First-principles data

Calculations on PbTiO4 (P4/n) with r2SCAN+rVV10 yield a ρ_calc of 5.88 g/cm^3, an energy relative to the most stable decomposition products of 156 meV atom⁻¹ and an E_coh per atom of 5.28 eV per atom.
With the study of a defect (r2SCAN, against HSE06's band edges), we obtain for interstitial H in SnGe2Si (I-42d) a ΔHf of the defect at EF = E_VBM + Eg/2 in its most favorable growth limit of 1.90 eV.
With r²SCAN, we obtain for Ti4PbC3 (P63/mmc) a shear modulus of 122 GPa and a Young's modulus of 296 GPa.
With r2SCAN+rVV10, we obtain for Ag2HgSiTe3Se (P1) a mean atomic volume of 30 Å3/atom.
Calculations on Zr3InC (Pm-3m) with r²SCAN yield a shear modulus of 80.3 GPa and a Young's modulus of 202 GPa.
Calculations on the (111) surface of Ca5Sn2 (Cccm) with r²SCAN (remark: perhaps lowered by a distortion) yield a surface energy γ of 0.7 J/m^2.
Calculations on orthorhombic ZnSiN2 (Pna21) with HISS yield a band gap calculated with HISS of 5.79 eV and an offset of the lowest direct gap above the band gap calculated with HISS of 0.30 eV.
Calculations on PbTi2O6 (C2/m) with HSE06 yield a theoretical smallest direct band-gap energy Eg,dir of 2.54 eV.
With r2SCAN+rVV10, we obtain for Pb7SnTe8 (Fm-3m) a bulk modulus B0 of 45 GPa.
Calculations on the (111) surface of one-dimensional long-period superstructure PdCu3 (P4/mmm) with r²SCAN yield a surface energy γ of 1.8 J/m^2.
With r²SCAN, we obtain for La3Au4Al4 (Immm) a mean atomic volume of 22 Å3/atom.
Calculations on Rb2Cu2ZrS4 (P42/mcm) with DD-r2SCANH with spin-orbit coupling yield an Eg^dir − Eg (DD-r2SCANH) of 0.21 eV.